Calculations on Ca3Bi2 (space group P-3m1) with DFT-PBEsol yield a net spin moment of 0.00 μB/atom.
With DFT (r2SCAN), we obtain for LiRhSb (space group P4/nmm) a net spin moment of 0.00 μB/atom.
With DFT (r2SCAN), we obtain for Ca2Zn6Ge3 (space group P-62m) a net spin moment of 0.00 μB/atom.
Calculations on CsLuO2 (space group C2/c) with DFT (r2SCAN) yield a net spin moment of 0.00 μB/atom.
Calculations on Tl2HgGaTe5 (space group Imm2) with r2SCAN+rVV10 yield a net spin moment of 0.00 μB/atom.
With r2SCAN+D4, we obtain for NbOBr2 (space group P-1) a net spin moment of 0.00 μB/atom.
Calculations on Sr3Pb5TeBr14 (space group Pm) with HSE06+D3 yield a net spin moment of 0.00 μB/atom.
With DFT (r2SCAN), we obtain for LiZrPt2 (space group P63/mmc) a net spin moment of 0.00 μB/atom.
Calculations on InGeHSe4 (space group P2) with r2SCAN+rVV10 yield a net spin moment of 0.00 μB/atom.
Calculations on Ba2OIF (space group Cmme) with r2SCAN+rVV10 yield a net spin moment of 0.00 μB/atom.
Calculations on CaGdFeH6 (space group F-43m) with DFT (r2SCAN) (remark: the magnetic order is undecided) yield a net spin moment of 0.89 μB/atom.
Calculations on Y2B3H (space group Cmcm) with DFT (r2SCAN) yield a net spin moment of 0.00 μB/atom.
Calculations on SrCaZnBiAs (space group Ima2) with hybrid DFT (HSE06) yield a net spin moment of 0.00 μB/atom.
With DFT (r2SCAN), we obtain for HgBeS2 (space group I-42d) a net spin moment of 0.00 μB/atom.
With r2SCAN+rVV10, we obtain for KMo3O9 (space group C2/m) a net spin moment of 0.00 μB/atom.
With r2SCAN+rVV10, we obtain for CsSb5Te8 (space group C2/m) a net spin moment of 0.00 μB/atom.
With DFT-PBEsol, we obtain for Bi2ZnPdO6 (space group P21/c) a net spin moment of 0.00 μB/atom.
With DFT (r2SCAN), we obtain for KCd2 (space group Imma) a net spin moment of 0.00 μB/atom.
With r2SCAN+rVV10, we obtain for Na2SbAsS4 (space group P21) a net spin moment of 0.00 μB/atom.
With DFT (r2SCAN), we obtain for double perovskite Cs2AgInF6 a net spin moment of 0.00 μB/atom.
With DFT (r2SCAN), we obtain for CuGaAlSbTe2 (space group Imm2) a net spin moment of 0.00 μB/atom.
With r2SCAN+rVV10, we obtain for LiIn3Bi (space group P4mm) a net spin moment of 0.00 μB/atom.
With DFT (r2SCAN), we obtain for Li6TiSi2O9 (space group Cmc21) a net spin moment of 0.00 μB/atom.
Calculations on Hf5N4Se4 (space group P2/m) with r2SCAN+rVV10 yield a net spin moment of 0.00 μB/atom.